Computed values

Crystal; Space group; Case; Functional; Remark; Result
Ba₂TiMnSe₆; P-3m1, No. 164; (0001) in-plane biaxial strain of +0.75%; SevenNet-l3i5 (machine-learned potential); not the ground state; "strain energy per atom 0.613 meV/atom; ⟨σ∥⟩ (tension positive) 0.493 GPa"
PbGe₂SSeTe; I4mm, No. 107; -; PET-MAD-S 1.6 (machine-learned potential); without LO-TO splitting; highest phonon wavenumber at q = 0 (without LO–TO splitting) 224 cm^-1
CuGaSSe; I212121; -; PBEsol; without LO-TO splitting; highest phonon wavenumber at q = 0 (without LO–TO splitting) 328 cm^-1
calcium orthosilicate; P2₁/m, No. 11; -; r2SCAN+D3(BJ)-ATM; -; me* 0.47 mₑ
Pb₄STe₃; C2/m, No. 12; -; r2SCAN; -; formation energy -0.53 eV per atom
Sn₅Pb₃Si₂; Cm, No. 8; same cell size and shape as Sn₅Ge₃Si₂; r2SCAN; -; mean density of states in a window of roughly ±0.2 eV centred on EF 0.050 states/eV per atom
MgCd₂ZnSTe₃; Amm2, No. 38; -; PET-OMat-S (machine-learned potential); -; formation energy -0.56 eV per atom
Zn3HgS2Se2; C2; -; r2SCAN+D3(BJ); -; V/N 22.2 A^3/atom
CuNiGe₃O₈; Cm, No. 8; -; PET-OMat-S (machine-learned potential); without LO-TO splitting; highest phonon wavenumber at q = 0 (without LO–TO splitting) 699 cm^-1
AuGaTe2; I-42d; +3.6% uniaxial strain along [110]; LDA; without LO-TO splitting; highest phonon wavenumber at q = 0 (without LO–TO splitting) 204 cm^-1
Pt₃Au₂Cu; P-3m1, No. 164; -; MACE-MPA-0 (machine-learned potential); -; "GH 49.06 GPa; Young's modulus E in the Hill approximation 136.1 GPa; elastic stiffness constant C11 315.2 GPa; elastic stiffness constant C12 173.2 GPa; elastic stiffness constant C13 142.7 GPa; elastic stiffness constant C33 270.8 GPa"
Sn₃S₃Se₂Te; P3m1, No. 156; -; LDA; -; V/N 23.0 A^3/atom
SbNbO₄; Cmc2₁, No. 36; (001) in-plane biaxial strain of -1.6%; PET-MAD-S 1.6+D3(BJ) (machine-learned potential); without LO-TO splitting; highest phonon wavenumber at q = 0 (without LO–TO splitting) 882 cm^-1
CsCd₂GaSe₄; I-42m, No. 121; -; r2SCAN; doubtful: a reported test of magnetic order or of stability may not show what is said of it; V/N 29.7 A^3/atom
LiCa₂La₃Co₃Cu₃; C2, No. 5; -; HSE06; doubtful: this method may have relaxed the cell to another structure than the given one; "mean density of states in a window of roughly ±0.4 eV centred on EF 0.463 states/eV per atom; CaLaCoCu–LiLaCoCu mixing energy (Amm2 endmembers as reference) 6.805 meV/atom"
Zr3PdZn2; P4mm; -; PBEsol; -; room-temperature resistivity 66.2 uOhm cm